Q: What does CCSD(T)//ωB97X-D3(BJ) give for the gas-phase DI channel e⁻ + CF$_3$CHO → 2e⁻ + CF$_3$CO⁺ + H (parent molecule: trifluoroacetaldehyde)?
A: The thermochemical threshold at 0 K is 12.47 eV.

Q: What does r2SCAN-D4//ωB97X-D3(BJ) give for electron-impact ion-pair formation from gas-phase FeBr(CO)$_4$ giving Fe(CO)$_4$⁺ and Br⁻ (remark: not checked against measurements; a ground state's spin is unsure)?
A: The thermochemical threshold at 0 K is 7.08 eV.

Task: estimate the B2GP-PLYP-D3(BJ)//ωB97X-D3(BJ) result for the gas-phase dissociative electron attachment e⁻ + InH(NMe2) → In(NMe2)⁻ + H (remark: not checked against measurements).
Answer: thermochemical threshold at 0 K 0.83 eV

Q: What does B2GP-PLYP-D3(BJ)//ωB97X-D3(BJ) give for the process YHCl$_2$(g) + e⁻ → YCl$_2$(g) + H⁺(g) + 2e⁻ (remark: not checked against measurements)?
A: The thermochemical threshold at 0 K is 16.43 eV.